First-principles data

We ran vdW-DF-cx on YAgBi2 (P4/nmm) and found that its net magnetic moment is 0.0 μB per atom.